With PBE, we obtain for ordered Ta0.75Nb0.25P (C2) (remark: doubtful: it includes the strain energy of another functional's geometry) an enthalpy of mixing ΔH_mix from the I41md end members NbP and TaP of -1.047 meV/atom.